Calculated properties

- polar o-phase (Pca21) HfO<sub>2</sub> (001) film with 6 layers of metal ions and vacuum on both sides, polar c axis, +3% in-plane biaxial strain, 1 OH⁻ on the P+ face and 1 H⁺ on the P− face per 28 Å²: r2SCAN+rVV10 (remark: not checked against measurements) ECN of cation layer 1 from the P+ surface 5.5, ECN of cation layer 2 from the P+ surface 6.8, ECN of cation layer 3 from the P+ surface 6.7, ECN of cation layer 4 from the P+ surface 6.8, ECN of cation layer 5 from the P+ surface 6.2, ECN of cation layer 6 from the P+ surface 5.6
- a free-standing (101) film of 3 cation layers cut from tetragonal (P42/nmc) Hf0.5Zr0.5O2, indexed on a 3.6 × 3.6 × 5.2 Å cell, Hf and Zr in alternate planes, with 4 × (O replaced by 2 F) on each face per 45 Å² cell: r2SCAN+rVV10 (remark: not checked against measurements; the film left that phase as it relaxed, and what it became depends on the search; the phase may yet survive in DFT) effective coordination number (ECN) in cation layer 1, counting from the face with higher E<sub>vac</sub> 6.7, effective coordination number (ECN) in cation layer 2, counting from the face with higher E<sub>vac</sub> 6.0, effective coordination number (ECN) in cation layer 3, counting from the face with higher E<sub>vac</sub> 6.9
- polar o-phase (Pca21) ZrO<sub>2</sub> (101) film with 7 layers of metal ions and vacuum on both sides, polar axis along c, clean surfaces: r2SCAN+rVV10 (remark: not checked against measurements; it may have no barrier to the lower form; only metastable) ECN of cation layer 1 from the P+ surface 4.6, ECN of cation layer 2 from the P+ surface 6.1, ECN of cation layer 3 from the P+ surface 6.3, ECN of cation layer 4 from the P+ surface 6.5, ECN of cation layer 5 from the P+ surface 6.6, ECN of cation layer 6 from the P+ surface 6.1